DFT results

GGA-PBEsol predicts that Sc₃RhO (Cmcm) has a net moment of 0.00 μB/atom. r2SCAN+rVV10 gives ScIr₃B (Pm3̄m) a net moment of 0.00 μB/atom.